First-principles data

calcium magnesium selenide CaMgSe<sub>2</sub> (P4/mmm, No. 123), -1% (100) biaxial strain by PET-OMAD-S+D3(BJ) (machine-learned potential) => strain energy 1.781 meV per atom, mean in-plane normal stress in the tension-positive convention -1.323 GPa
Cd5STe4 (I-4), +3.38% shear strain between [001] and [110] by AM05 => strain energy 2.308 meV per atom, shear stress σ<sub>s</sub> 0.684 GPa
magnesium cadmium sulfide MgCd<sub>2</sub>S<sub>3</sub> (P-3m1, No. 164), -1% (0001) biaxial strain by PET-OMAD-S (machine-learned potential) => strain energy 1.631 meV per atom, mean in-plane normal stress in the tension-positive convention -1.396 GPa
baddeleyite-type hafnium dioxide, uniaxial strain ∥ [100]: -3.6% by PET-MAD-S 1.6 (machine-learned potential) => strain energy 10.61 meV per atom, axial stress under uniaxial loading (tensile positive) -7.789 GPa
BaB2HfO6 (R-3), -1% uniaxial strain along [11-20] by MACE-MPA-0+D3(BJ) (machine-learned potential) => strain energy 0.691 meV per atom, axial stress under uniaxial loading (tensile positive) -1.677 GPa
hexagonal zinc telluride (P6<sub>3</sub>mc, No. 186), uniaxial strain ∥ [11-20]: -0.75% by PET-OMat-S (machine-learned potential) => strain energy 0.290 meV per atom, axial stress under uniaxial loading (tensile positive) -0.426 GPa
hafnium titanium oxide Hf<sub>3</sub>TiO<sub>8</sub> (C2/m, No. 12), (001) biaxial strain, ε<sub>∥</sub> = -2.4%, ε<sub>⊥</sub> = 0 by GGA-PBEsol => strain energy 22.82 meV per atom, mean in-plane normal stress in the tension-positive convention -12.93 GPa
zinc-blende cadmium(II) selenide (F-43m, No. 216), (110) biaxial strain, ε<sub>∥</sub> = -3%, ε<sub>⊥</sub> = 0 by r2SCAN-L => strain energy 19.99 meV per atom, mean in-plane normal stress in the tension-positive convention -3.575 GPa
Zn<sub>2</sub>Mg<sub>4</sub>S<sub>4</sub>TeSe (Cm, No. 8), sheared by +1.5% between the [001] and [010] axes by DFT-LDA => strain energy 0.258 meV per atom, shear stress σ<sub>s</sub> 0.244 GPa
KIF<sub>2</sub> (P6<sub>3</sub>/mmc, No. 194), +3% (10-10) biaxial strain by LDA+SOC => strain energy 4.445 meV per atom, mean in-plane normal stress in the tension-positive convention 0.991 GPa
BeGeN2 (I-42d), +1.6% biaxial strain in the (100) plane by r²SCAN => strain energy 4.968 meV per atom, mean in-plane normal stress in the tension-positive convention 5.522 GPa
yttrium palladium phosphide YPdP (P6<sub>3</sub>/mmc, No. 194), (0001) biaxial strain, ε<sub>∥</sub> = +3%, ε<sub>⊥</sub> = 0 by GGA-PBEsol => strain energy 33.52 meV per atom, mean in-plane normal stress in the tension-positive convention 9.030 GPa
In5As2Sb3 (Imm2), -4.5% biaxial strain in the (001) plane by PET-OMat-S (machine-learned potential) => strain energy 25.34 meV per atom, mean in-plane normal stress in the tension-positive convention -2.833 GPa
chalcopyrite copper gallium selenide, +2.25% (110) biaxial strain by r2SCAN+D3(BJ) => strain energy 9.045 meV per atom, mean in-plane normal stress in the tension-positive convention 2.945 GPa
Au2HPS4 (P1), +2% biaxial strain in the (001) plane by r²SCAN => strain energy 0.744 meV per atom, mean in-plane normal stress in the tension-positive convention 0.240 GPa
intermetallic CuAl (Pm-3m, No. 221), +0.8% (001) biaxial strain by r²SCAN (remark: doubtful: the k-mesh, or the interpolation on it, may be too coarse) => strain energy -1.196 meV per atom, mean in-plane normal stress in the tension-positive convention -2.189 GPa
fluorite calcium difluoride, (110) biaxial strain, ε<sub>∥</sub> = +3%, ε<sub>⊥</sub> = 0 by DFT-LDA => strain energy 15.24 meV per atom, mean in-plane normal stress in the tension-positive convention 5.849 GPa
tantalum(V) oxide (C2/m, No. 12), (100) biaxial strain, ε<sub>∥</sub> = +2%, ε<sub>⊥</sub> = 0 by r²SCAN => strain energy 8.894 meV per atom, mean in-plane normal stress in the tension-positive convention 3.951 GPa
SiSn (P-6m2, No. 187), +0.8% (0001) biaxial strain by DFT-LDA => strain energy 1.414 meV per atom, mean in-plane normal stress in the tension-positive convention 1.210 GPa
Ga<sub>2</sub>MgSe<sub>2</sub>Te<sub>2</sub> (C2, No. 5), (100) biaxial strain, ε<sub>∥</sub> = +2%, ε<sub>⊥</sub> = 0 by r²SCAN => strain energy 5.345 meV per atom, mean in-plane normal stress in the tension-positive convention 1.406 GPa
Zn<sub>2</sub>Hg<sub>2</sub>Se<sub>3</sub>Te (Cm, No. 8), (001) biaxial strain, ε<sub>∥</sub> = +2.4%, ε<sub>⊥</sub> = 0 by GGA-PBEsol => strain energy 11.03 meV per atom, mean in-plane normal stress in the tension-positive convention 2.602 GPa
hcp Ru (P63/mmc), +3% uniaxial strain along [11-20] by PET-OMAD-S (machine-learned potential) => strain energy 17.07 meV per atom, axial stress under uniaxial loading (tensile positive) 13.43 GPa
indium orthotantalate (Cmmm, No. 65), sheared by +4.5% between the [010] and [100] axes by r²SCAN => strain energy 2.357 meV per atom, shear stress σ<sub>s</sub> 1.374 GPa
Na<sub>2</sub>GeBr<sub>2</sub>Cl<sub>2</sub> (Cmmm, No. 65), uniaxial strain ∥ [010]: +1% by r²SCAN => strain energy 0.282 meV per atom, axial stress under uniaxial loading (tensile positive) 0.332 GPa